Computed values

crystal; case; theory; remark; result
single gas-phase pair of neutral S and Te atoms; lowest state found, referenced to the free atoms; scalar-relativistic r²SCAN; not checked against measurements; "interaction energy (0.7 Å apart) 542.4 eV; interaction energy (0.8 Å apart) 334.0 eV; interaction energy (0.9 Å apart) 215.0 eV; interaction energy (1 Å apart) 143.1 eV; interaction energy (1.1 Å apart) 96.80 eV; interaction energy (1.2 Å apart) 65.16 eV"
single gas-phase pair of neutral Si and Fe atoms; lowest state found, referenced to the free atoms; scalar-relativistic ωB97M-V; not checked against measurements; "interaction energy (0.2 Å apart) 7002.8 eV; interaction energy (0.25 Å apart) 4479.0 eV; interaction energy (0.3 Å apart) 2936.9 eV; interaction energy (0.35 Å apart) 1981.9 eV; interaction energy (0.4 Å apart) 1385.6 eV; interaction energy (0.45 Å apart) 999.0 eV"